Computed values

| crystal | system | theory | remark | result |
|---|---|---|---|---|
| β-Si3N4(0001) (6.0 OH/nm², 6.0 NH/nm²) | surface N atom (bonded to 2 H and 2 Si; donating an H bond to Cl, donating 2 H bonds to O; 1.3 Å below the adsorbate-free surface's top heavy atom) beside intact adsorbed TaCl5, adsorption density 0.67 nm⁻² | r2SCAN ΔSCF on r2SCAN+rVV10 geometries | its lab check passed, but had no case like this; the surface is metastable, as it has a lower form; a bond of the surface opens | EB(N 1s) (adsorbate-free surface E_vac = 0, calibrated to one experimental line) 405.73 eV; N 1s binding energy shift relative to the substrate peak 2.90 eV; N 1s core-level shift excluding final-state screening, relative to the same line of the substrate 2.33 eV; core-hole screening contribution to the N 1s BE shift relative to the substrate signal 0.57 eV |
| bare monoclinic HfO2(-111) | N atom (bonded to 2 C and Sn, and to Hf of the surface; one of 2 alike) of intact adsorbed Sn(NMe2)4, coverage 0.76 per nm² | HSE06 ΔSCF on r2SCAN+rVV10 geometries | its lab check passed, but had no case like this | EB(N 1s) (adsorbate-free surface E_vac = 0, calibrated to one experimental line) 403.24 eV |
| bare Si0.5Ge0.5(100) in the p(2×2) buckled-dimer reconstruction | N atom (in C6H18N3Sn; bonded to 2 C and Sn, and to Si of the surface) of reacted Sn(NMe2)4 (split into C6H18N3Sn (on Ge and Si) and C2H6N (on Si)), adsorption density 0.82 nm⁻² | HSE06 ΔSCF on r2SCAN+rVV10 geometries | its lab check passed, but had no case like this; one random arrangement of the alloy; other products may be lower | EB(N 1s) (adsorbate-free surface E_vac = 0, calibrated to one experimental line) 404.29 eV |
| bare (0001)-oriented ruthenium surface | N atom (bonded to 2 C and Mo, and to Ru of the surface) of intact adsorbed Mo(NtBu)2(NMe2)2, adsorption density 0.63 nm⁻² | r2SCAN ΔSCF on r2SCAN+rVV10 geometries | its lab check passed, but had no case like this; partly dissociated, with a bond stretched by over 18% | N 1s binding energy (referenced to the Fermi level, calibrated to one measured line) 397.88 eV |
| bare, unpassivated (-111) surface of the monoclinic polymorph of ZrO2 | N atom (bonded to 2 C and Zr, and to Zr of the surface; one of 2 alike) of intact adsorbed Zr(NEtMe)4, adsorption density 0.75 nm⁻² | PBEsol ΔSCF on r2SCAN+rVV10 geometries | its lab check passed, but had no case like this | EB(N 1s) (adsorbate-free surface E_vac = 0, calibrated to one experimental line) 402.68 eV |
| NH-terminated TiN(111) (1 ML of NH on the sites of the next N layer) | surface N atom (bonded to H and 3 Ti, and to Hf of the adsorbate; donating an H bond to O; level with the adsorbate-free surface's top heavy atom; one of 3 alike) beside intact adsorbed Hf(OMe)4, adsorption density 1.08 nm⁻² | RPBE ΔSCF on r2SCAN+rVV10 geometries | its lab check passed, but had no case like this; an idealized termination | N 1s binding energy (referenced to the Fermi level, calibrated to one measured line) 396.55 eV; N 1s binding energy shift relative to the substrate peak -0.67 eV |
| bare (111)-oriented copper surface | N atom (bonded to 2 C and Si, and to Cu of the surface; one of 2 alike) of intact adsorbed SiMe(NMe2)3, adsorption density 1.14 nm⁻² | RPBE ΔSCF on r2SCAN+rVV10 geometries | its lab check passed, but had no case like this; the hole is probably overscreened in this small cell | N 1s binding energy (referenced to the Fermi level, calibrated to one measured line) 399.38 eV |
| bare Pd(111) | N atom (in H3N2; bonded to 2 H and N, and to Pd of the surface) of the adsorbed product of the step N2H4 → NHNH2* + H* (N2H4 dissociates at a bond to H), coverage 0.95 per nm² | PBEsol ΔSCF on r2SCAN+rVV10 geometries | the product may have lower forms | N 1s binding energy (referenced to the Fermi level, calibrated to one measured line) 400.28 eV |